First-principles data

When ZrVSiN (R3m) is calculated with DFT (r2SCAN), the ΔEf is -0.85 eV per atom.